PBEsol + Landauer transport run on Σ51 (551)[1-10] symmetric tilt grain boundary in bcc Mo (remark: the same calculation in r2SCAN missed its lab check) finished: specific resistance = 0.677 fΩ m², mean electron reflection probability = 45.0 %, Landauer conductance per area = 0.6655 ×10¹⁵ S/m²
r2SCAN + Landauer transport run on (111) twin boundary in the C54 phase of TiSi2, cell setting with a < b < c (remark: this method missed its lab check on pure metals' clean boundaries) finished: specific resistance = 1.63 fΩ m², mean electron reflection probability = 51.0 %, Landauer conductance per area = 0.3136 ×10¹⁵ S/m²
r2SCAN + Landauer transport run on the (33-64)[1-100] symmetric tilt grain boundary in hcp Ru (remark: this method missed its lab check; a lower structure may exist; may depend on the cell's size) finished: specific resistance = 0.607 fΩ m², mean electron reflection probability = 49.4 %, Landauer conductance per area = 0.8150 ×10¹⁵ S/m²
LAK + Landauer transport run on W-W contact between bcc (110) faces with interfacial F at 12.3 at/nm², sequence from the lowest layer up, close-packed atomic rows parallel to each other (remark: the same calculation in r2SCAN missed its lab check on sharp joins of pure metals; an idealized interface) finished: specific resistance = 3.54 fΩ m², mean electron reflection probability = 71.1 %, Landauer conductance per area = 0.2010 ×10¹⁵ S/m²
LAK + Landauer transport run on Σ29 (423)[11-2] symmetric tilt grain boundary in fcc Rh (remark: the same calculation in r2SCAN missed its lab check) finished: specific resistance = 0.391 fΩ m², mean electron reflection probability = 47.2 %, Landauer conductance per area = 1.208 ×10¹⁵ S/m²
PBEsol + Landauer transport run on Σ49 (9-14)[11-2] symmetric tilt grain boundary in bcc Ta (remark: the same calculation in r2SCAN missed its lab check; may include another fault beside the boundary; may depend on the cell's size) finished: specific resistance = 1.43 fΩ m², mean electron reflection probability = 71.9 %, Landauer conductance per area = 0.5035 ×10¹⁵ S/m²
r2SCAN + Landauer transport run on L12 Al3Sc(111) / 7 atomic planes of Ti-terminated rock-salt TiN(111) / L12 Al3Sc(111) junction, stacked bottom to top, 1:4:1 surface unit cells, max. strain 2.3%, parallel close-packed directions, aligned electrodes (remark: this method missed its lab check on sharp joins of pure metals; an idealized interface) finished: specific resistance = 10.1 fΩ m², mean electron reflection probability = 84.5 %, Landauer conductance per area = 0.08347 ×10¹⁵ S/m²
LAK + Landauer transport run on Rh/TaN/Rh trilayer of fcc Rh(111) and Ta-terminated rock-salt TaN(111), 7 atomic planes thick, bottom-up layer order, 4:3:4 surface meshes in the common cell, largest strain 0.1%, in-plane misorientation of close-packed rows 30° between layers 1 and 2 and 30° between layers 2 and 3, crystal axes of the two leads aligned (remark: the same calculation in r2SCAN missed its lab check on sharp joins of pure metals; an idealized interface) finished: specific resistance = 1.32 fΩ m², mean electron reflection probability = 74.6 %, Landauer conductance per area = 0.5659 ×10¹⁵ S/m²
PBEsol + Landauer transport run on [010]-tilt symmetric (203) grain boundary in MoSi2 (C11b structure) (remark: the same calculation in r2SCAN missed its lab check on pure metals' clean boundaries; sensitive to the cell, as the crystal has few channels) finished: specific resistance = 14.0 fΩ m², mean electron reflection probability = 67.4 %, Landauer conductance per area = 0.04801 ×10¹⁵ S/m²
PBEsol + Landauer transport run on the Σ65 (810)[001] symmetric tilt grain boundary in fcc Cu (remark: the same calculation in r2SCAN missed its lab check; a lower structure may exist; may depend on the cell's size) finished: specific resistance = 0.0771 fΩ m², mean electron reflection probability = 7.96 %, Landauer conductance per area = 1.033 ×10¹⁵ S/m²
LAK + Landauer transport run on Σ25 (534)[11-2] symmetric tilt grain boundary in CsCl-type RhAl (remark: the same calculation in r2SCAN missed its lab check on pure metals' clean boundaries) finished: specific resistance = 3.22 fΩ m², mean electron reflection probability = 56.8 %, Landauer conductance per area = 0.1761 ×10¹⁵ S/m²
r2SCAN + Landauer transport run on the MnP-type NiSi(010) / CsCl-type RhAl(110) junction, listed from the bottom up, matched at 4:9 surface cells, strained by up to 2.1%, each crystal's close-packed rows turned from the last one's by 9° (remark: this method missed its lab check on sharp joins of pure metals; an idealized interface) finished: specific resistance = 2.48 fΩ m², mean electron reflection probability (incident from the lower NiSi) = 61.0 %, mean electron reflection probability (incident from the upper RhAl) = 45.8 %, Landauer conductance per area = 0.2149 ×10¹⁵ S/m²
r2SCAN + Landauer transport run on Al-terminated θ-CuAl2(110) / Si-terminated fluorite CoSi2(111) junction, bottom-to-top order, 4:7 surface-cell match, maximum strain 1.8%, 9° twist between close-packed rows of successive crystals (remark: this method missed its lab check on sharp joins of pure metals; an idealized interface; may not be converged; a lower structure may exist) finished: specific resistance = 2.08 fΩ m², mean electron reflection probability (incident from the lower CuAl2) = 66.0 %, mean electron reflection probability (incident from the upper CoSi2) = 62.8 %, Landauer conductance per area = 0.3090 ×10¹⁵ S/m²
LAK + Landauer transport run on the fcc Ir(111) / 4 atomic planes of rock-salt TaC(001) / fcc Ir(111) junction, listed from the bottom up, matched at 15:10:15 surface cells, strained by up to 2.4%, each crystal's close-packed rows turned from the last one's by 4° then 4°, the two leads aligned (remark: the same calculation in r2SCAN missed its lab check on sharp joins of pure metals; an idealized interface) finished: specific resistance = 3.34 fΩ m², mean electron reflection probability = 86.0 %, Landauer conductance per area = 0.2575 ×10¹⁵ S/m²
PBEsol + Landauer transport run on metal stack of fcc Cu(111), 2 atomic planes of hexagonal close-packed Ti(0001), and fcc Cu(111), layers named in order from the bottom, domain matching 4:3:4 in surface cells, strain within 0.4%, close-packed rows offset in azimuth by 30° then 30° relative to the preceding layer, one lead twinned relative to the other (remark: the same calculation in r2SCAN missed its lab check on sharp joins of pure metals; an idealized interface; a lower structure may exist) finished: specific resistance = 2.28 fΩ m², mean electron reflection probability = 71.8 %, Landauer conductance per area = 0.3150 ×10¹⁵ S/m²
PBEsol + Landauer transport run on 67° asymmetrical (-4 7 -1)//(1 -6 13) boundary in C11b-structured WSi2 (remark: the same calculation in r2SCAN missed its lab check on pure metals' clean boundaries; sensitive to the cell, as the crystal has few channels) finished: specific resistance = 46.1 fΩ m², mean electron reflection probability (incident from the (-4 7 -1) grain) = 86.4 %, mean electron reflection probability (incident from the (1 -6 13) grain) = 88.7 %, Landauer conductance per area = 0.01900 ×10¹⁵ S/m²
LAK + Landauer transport run on bcc W(110) / Mo-terminated A15 Mo3Si(001) junction, bottom-to-top order, 20:6 surface-cell match, maximum strain 1.7%, 10° twist between close-packed rows of successive crystals (remark: the same calculation in r2SCAN missed its lab check on sharp joins of pure metals; an idealized interface; may not be converged; a lower structure may exist) finished: specific resistance = 1.92 fΩ m², mean electron reflection probability (incident from the lower W) = 56.4 %, mean electron reflection probability (incident from the upper Mo3Si) = 62.1 %, Landauer conductance per area = 0.3079 ×10¹⁵ S/m²
PBEsol + Landauer transport run on bcc-W(110)/B1-TiN(001)/bcc-W(110) trilayer with 4 atomic layers of TiN, bottom-to-top order, 15:12:15 commensurate interface supercell (surface cells per layer), max. strain 2.2%, layer-to-layer twist of close-packed rows 8°, then 8° (remark: the same calculation in r2SCAN missed its lab check on sharp joins of pure metals; an idealized interface) finished: specific resistance = 2.62 fΩ m², mean electron reflection probability = 69.9 %, Landauer conductance per area = 0.2666 ×10¹⁵ S/m²
LAK + Landauer transport run on bcc Mo(110)/melt-quenched W5Si3/bcc Mo(110) junction with a W5Si3 thickness of about 10 Å, 3 small samples computed, value for the lowest in energy, bottom layer written first and top layer last, close-packed atomic rows parallel (remark: the same calculation in r2SCAN missed its lab check on sharp joins of pure metals; a learned potential made the glass; the film is partly ordered) finished: specific resistance = 3.00 fΩ m², mean electron reflection probability = 77.0 %, Landauer conductance per area = 0.2569 ×10¹⁵ S/m²
r2SCAN + Landauer transport run on Σ25 (430)[001] symmetric tilt grain boundary in fcc Ir (remark: this method missed its lab check; may not be converged) finished: specific resistance = 0.408 fΩ m², mean electron reflection probability = 45.3 %, Landauer conductance per area = 1.111 ×10¹⁵ S/m²
PBEsol + Landauer transport run on the fcc Cu(111) / 11 atomic planes of Ta-terminated rock-salt TaN(111) / fcc Cu(111) junction, listed from the bottom up, matched at 13:9:13 surface cells, strained by up to 1.5%, each crystal's close-packed rows turned from the last one's by 14° then 14°, the two leads aligned (remark: the same calculation in r2SCAN missed its lab check on sharp joins of pure metals; an idealized interface; a lower structure may exist) finished: specific resistance = 2.88 fΩ m², mean electron reflection probability = 76.2 %, Landauer conductance per area = 0.2642 ×10¹⁵ S/m²
PBEsol + Landauer transport run on asymmetric 93° grain boundary (-1 -1 0)/(4 0 1) in C49 ZrSi2 (remark: the same calculation in r2SCAN missed its lab check on pure metals' clean boundaries) finished: specific resistance = 5.29 fΩ m², mean electron reflection probability (incident from the (-1 -1 0) grain) = 62.7 %, mean electron reflection probability (incident from the (4 0 1) grain) = 63.3 %, Landauer conductance per area = 0.1192 ×10¹⁵ S/m²
PBEsol + Landauer transport run on interface between fcc Cu(111) and hcp Ru(0001), listed from the bottom up, coherent, strained by up to 3.5%, close-packed rows parallel (remark: the same calculation in r2SCAN missed its lab check; an idealized interface) finished: specific resistance = 1.13 fΩ m², mean electron reflection probability (incident from the lower Cu) = 51.8 %, mean electron reflection probability (incident from the upper Ru) = 69.0 %, Landauer conductance per area = 0.5330 ×10¹⁵ S/m²
PBEsol + Landauer transport run on the Σ51 (1 1 10)[1-10] symmetric tilt grain boundary in bcc Nb (remark: the same calculation in r2SCAN missed its lab check) finished: specific resistance = 0.523 fΩ m², mean electron reflection probability = 50.5 %, Landauer conductance per area = 0.9658 ×10¹⁵ S/m²
r2SCAN + Landauer transport run on (110)/(110) interface of body-centered cubic tungsten and CsCl-type RhAl, bottom-to-top order, 11:6 surface-cell match, maximum strain 0.9%, 9° twist between close-packed rows of successive crystals (remark: this method missed its lab check on sharp joins of pure metals; an idealized interface) finished: specific resistance = 3.97 fΩ m², mean electron reflection probability (incident from the lower W) = 79.1 %, mean electron reflection probability (incident from the upper RhAl) = 57.4 %, Landauer conductance per area = 0.1720 ×10¹⁵ S/m²
PBEsol + Landauer transport run on antiphase boundary on (0 0 1) with displacement vector 1/2[1 -1 0] in L12 Al3Li (remark: the same calculation in r2SCAN missed its lab check on pure metals' clean boundaries) finished: specific resistance = 0.371 fΩ m², mean electron reflection probability = 25.8 %, Landauer conductance per area = 0.6966 ×10¹⁵ S/m²
r2SCAN + Landauer transport run on the Σ3 (771)/(113)[1-10] asymmetric tilt grain boundary in fcc Au (remark: this method missed its lab check) finished: specific resistance = 0.126 fΩ m², mean electron reflection probability (incident from the (771) grain) = 11.2 %, mean electron reflection probability (incident from the (113) grain) = 8.90 %, Landauer conductance per area = 0.7992 ×10¹⁵ S/m²
r2SCAN + Landauer transport run on Ni replacing Al at an asymmetric grain boundary of CsCl-type NiAl (Σ = 75, boundary planes (3 -4 0) and (2 -11 10), misorientation angle 52.2°), lowest-energy configuration found, 3.25 antisites/nm² (remark: this method missed its lab check on pure metals' clean boundaries; may depend on the cell's size; may not be converged) finished: specific resistance = 0.750 fΩ m², mean electron reflection probability (incident from the (3 -4 0) grain) = 43.3 %, mean electron reflection probability (incident from the (2 -11 10) grain) = 43.9 %, Landauer conductance per area = 0.5812 ×10¹⁵ S/m²
LAK + Landauer transport run on fcc Cu(001) / bcc Mo(001) junction, bottom-to-top order, 8:5 surface-cell match, maximum strain 0.8%, 18° twist between close-packed rows of successive crystals (remark: the same calculation in r2SCAN missed its lab check; an idealized interface) finished: specific resistance = 1.06 fΩ m², mean electron reflection probability (incident from the lower Cu) = 53.4 %, mean electron reflection probability (incident from the upper Mo) = 56.7 %, Landauer conductance per area = 0.5187 ×10¹⁵ S/m²
r2SCAN + Landauer transport run on Σ5 (001) twist grain boundary in fluorite CoSi2 (remark: this method missed its lab check on pure metals' clean boundaries; a lower structure may exist) finished: specific resistance = 1.97 fΩ m², mean electron reflection probability = 60.9 %, Landauer conductance per area = 0.3095 ×10¹⁵ S/m²
PBEsol + Landauer transport run on fcc Cu(111) / Al-terminated Cmmm Al2Ti(001) junction, bottom-to-top order, 18:4 surface-cell match, maximum strain 2.5%, 2° twist between close-packed rows of successive crystals (remark: the same calculation in r2SCAN missed its lab check on sharp joins of pure metals; an idealized interface) finished: specific resistance = 4.26 fΩ m², mean electron reflection probability (incident from the lower Cu) = 85.6 %, mean electron reflection probability (incident from the upper Al2Ti) = 51.9 %, Landauer conductance per area = 0.1615 ×10¹⁵ S/m²
LAK + Landauer transport run on the (10-14)[1-210] symmetric tilt grain boundary in hcp Hf (remark: the same calculation in r2SCAN missed its lab check) finished: specific resistance = 2.60 fΩ m², mean electron reflection probability = 58.7 %, Landauer conductance per area = 0.2263 ×10¹⁵ S/m²